MgBeTi2V2O8 [C2221]; r2SCAN+U; E_form -2.90 eV atom⁻¹
CaSiTeO6 [#14]; r2SCAN meta-GGA; volume per atom 12.4 Å³ per atom
titanium selenide (Ti3Se4) [#176], (10-10) facet; r2SCAN meta-GGA; specific surface energy 0.62 J/m2
PdAs2Se2 [R-3m], spin-orbit: if heavy; anisotropic Eliashberg theory in r2SCAN; superconducting transition temperature from anisotropic Eliashberg theory in r2SCAN, including any correction for spin-orbit coupling 1.2 K
RbSiAsTe [#186]; r2SCAN meta-GGA; magnetization M 0.00 Bohr magnetons per atom
Ge3AsP3 [#62]; HSE06 hybrid DFT; E_form -0.03 eV atom⁻¹
zirconium ruthenium osmium silicide (ZrRuOsSi) [#129]; r2SCAN meta-GGA; volume per atom 14.9 Å³ per atom
rubidium tin oxide (Rb2Sn2O3) [#199]; r2SCAN+rVV10; calculated direct band gap 1.66 eV